DFT results

formula; symmetry; functional; calculated energy band gap [eV]
SnHfO4; Pmmm; SG4; 2.01